Crystal, Functional, Remark, Ni-N bond length in the transition state (breaking bond) [angstrom], net QTAIM charge on the adsorbate in the transition state [e], ZPE difference between transition state and initial state [eV]
the reaction Ni(CH3NC(CH3)NCH2)* → Ni* + CH3NC(CH3)NCH2* on Al-terminated Ni2Al3(10-11), rev-vdW-DF2, the saddle has no imaginary mode on a rigid slab, 3.17, -3.26, 0.00